Simulation summary

DFT (PBE) run on TiNi2Al3 (10-10) surface [P-3m1], film thickness 9.7 Å finished: work function = 4.09 eV
DFT (PBEsol) run on W3Mo2 (1 0 0) surface [C2/m], film thickness 7.0 Å finished: work function = 4.23 eV
AM05 run on rock-salt ZrN [Fm-3m], (110) surface, 9.6 Å film finished: work function = 2.08 eV; vs measured: ZrN (Fm-3m): work function 3.9 eV
DFT (PBE) run on NbWS4, sheet finished: work function = 5.96 eV
r2SCAN+D3(BJ) run on NbSnS3Se [Cm], 2D sheet, 1-layer finished: work function = 5.59 eV
r2SCAN meta-GGA run on RuGe (1 1 0) surface [Pm-3m], film thickness 12.7 Å (remark: doubtful) finished: work function = 4.79 eV
DFT (PBEsol) run on Ta2NbGe6 (0 0 1) surface [C222], film thickness 13.6 Å finished: work function = 4.48 eV
DFT (PBE) run on VPtNi (0 1 0) surface [Imm2], film thickness 5.5 Å finished: work function = 4.49 eV
DFT (PBE) run on IrIn2 [Fddd], (010) surface, 5.0 Å film finished: work function = 4.25 eV
DFT-LDA run on TiSb2 (1 0 1) surface [I4/mcm], film thickness 6.5 Å finished: work function = 4.70 eV
DFT-LDA run on HfTaSe4 [P2/m], 2D sheet, 2-layer-thick film finished: work function = 5.12 eV
DFT-LDA run on PdCoOSe (11-20) surface [R3m], film thickness 9.5 Å finished: work function = 5.25 eV
PBE+D3(BJ) run on HfTaPtSe6 [Cm], 2D sheet, 1-layer finished: work function = 4.57 eV
DFT (PBEsol) run on Hf3S2Se2Te2, neutral sulfur vacancy (V_S) in a sheet, simulation box of 27 atoms finished: work function = 4.71 eV
r2SCAN meta-GGA run on Ni2InBi [Pmn21], (100) surface, 6.0 Å film finished: work function = 4.45 eV
DFT (PBE) run on C40 TaSi2 (0001) surface [P6422], film thickness 8.7 Å finished: work function = 4.16 eV; vs measured: TaSi2 (P6222): work function 4.71 eV (298 K)
DFT (PBE) run on In2AsSb (0 1 0) surface [Cm], film thickness 11.4 Å finished: work function = 4.28 eV
DFT (PBEsol) run on CoNiCu (0 1 0) surface [Imm2], film thickness 7.2 Å finished: work function = 4.50 eV
PW91 run on TaWGe2Si2, (100) film, about 8 Å thick (on the ordered crystal's own axes), with Sn for the outermost Ge finished: work function = 4.47 eV
r2SCAN meta-GGA run on RuNiAl3 [I4mm], (110) surface, 4.4 Å film finished: work function = 4.66 eV
DFT-LDA run on LiIr (11-20) surface [P-6m2], film thickness 4.0 Å finished: work function = 3.59 eV
DFT (PBE) run on NiAgIn3 [P3m1], (11-20) surface, 7.0 Å film finished: work function = 4.18 eV
DFT (PBEsol) run on hexagonal Laves phase Be2V (10-10) surface, film thickness 11.3 Å finished: work function = 4.12 eV
DFT (PBE) run on TiTa2W3 (1 0 0) surface [P2/m], film thickness 5.6 Å finished: work function = 3.85 eV
r2SCAN meta-GGA run on TiIrSi2 (0 0 1) surface [P21/m], film thickness 18.1 Å finished: work function = 4.99 eV
WC run on orthorhombic NiGe (0 1 0) surface [Pnma], film thickness 3.4 Å finished: work function = 4.73 eV
DFT-LDA run on CsCl-type LiAg [Pm-3m], (110) surface, 8.9 Å film finished: work function = 3.60 eV
DFT-LDA run on NiAs-type NiBi (10-10) surface, film thickness 3.6 Å finished: work function = 4.58 eV
DFT-LDA run on Nb2WMo2 (1 0 0) surface [C2/m], film thickness 13.0 Å finished: work function = 3.52 eV
DFT (PBEsol) run on orthorhombic PtGe (1 0 0) surface, film thickness 11.5 Å finished: work function = 4.85 eV
DFT (PBE) run on L12 Pd3Au (1 1 1) surface, film thickness 4.5 Å finished: work function = 5.35 eV
DFT (PBE) run on NbSSe, 2D sheet (remark: doubtful) finished: work function = 5.69 eV